Calculations on the point defect Al_Ge in tetragonal GeO₂ (with the pure elements as reservoirs) with HSE06 (remark: not checked against measurements) yield a ΔHf (EF = E_VBM + Eg/2) of -2.92 eV, a q minimizing the formation energy E_f(q) at EF = Eg/2 above the VBM of -1 e, a formation energy E_f of the defect with charge 0 for a Fermi level at the top of the valence band of -1.25 eV and a formation energy E_f of the defect with charge -1 for a Fermi level at the top of the valence band of -1.01 eV.